Calculated properties

With r2SCAN meta-GGA, we obtain for PbTi<sub>10</sub>Si [C2/m] a lowest optical-branch frequency at the BZ center (negative for an imaginary mode) of 78.57 cm^-1. With rVV10, we obtain for TiZr<sub>2</sub>S<sub>2</sub>Se<sub>4</sub> [P3m1] a lowest optical-branch frequency at the BZ center (negative for an imaginary mode) of 21.84 cm^-1. Calculations on CdCN2 [R-3m] (+0.75% uniaxial strain along [11-20]) with r2SCAN meta-GGA yield a lowest optical-branch frequency at the BZ center (negative for an imaginary mode) of 191.3 cm^-1, an average high-frequency dielectric constant of 4.140 and a zero-frequency electronic refractive index (directional average) of 2.035. Calculations on ZnPb<sub>3</sub>SeTe<sub>3</sub> [Pm] (at the lattice parameters of Hg<sub>3</sub>ZnSeTe<sub>3</sub>) with DFT (PBEsol) yield a lowest optical-branch frequency at the BZ center (negative for an imaginary mode) of 19.42 cm^-1.